Calculated properties

Q: What does r2SCAN on r2SCAN+rVV10 geometries give for an N atom (in NH3, which has no bond to the surface; bonded to 3 H; accepting an H bond from O) of reacted NH2 (turned into NH3 (with H from the slab, with no bond to the surface)) on O-terminated TiN(111) (1 ML of O on the sites of the next N layer, with H on one third of the O atoms) (surface coverage 1.08 nm⁻²) (remark: an idealized termination; other products may be lower)?
A: The Bader atomic charge q(N) in the electronic ground state is -1.25 e.

Q: What does rev-vdW-DF2//r2SCAN+rVV10 give for the reaction InBr2* + F* + HBr(g) → InBr3* + HF(g) at a top In atom (originally bonded to 3 O and 3 F) on fluorinated bixbyite In2O3(111) with 3.4 F/nm² (1.78 nm^2 surface supercell) (remark: not checked against measurements; a state may be metastable)?
A: The ΔE_rxn for the ligand-uptake step is -0.38 eV.

Task: estimate the DFT-LDA result for anatase-type TiO2 containing 1 oxygen vacancy and 2 Ti-site Al for every 12 formula units (most stable ordering identified (C2/m), optimized at zero stress, undistorted anatase axes labeled so that a ≤ b, single-domain state at 0 K and fixed strain) (remark: the same calculation in r2SCAN+rVV10 missed its lab check).
Answer: average static dielectric constant 28.7, static dielectric constant along a 30.0, static dielectric tensor component εbb 35.5 and total (ionic + electronic) dielectric constant in the c direction 20.6

Q: What does RPBE//r2SCAN+rVV10 give for the reaction AsCl3(g) → AsCl2* + Cl* (dissociative adsorption) at the two atoms of one dimer (bare Si and bare Si) on otherwise Cl-passivated Si(001)-2×1 surface (periodic surface cell, 2.36 nm²) (remark: not checked against measurements)?
A: The ΔE_rxn from the separated reactants to the product is -1.43 eV.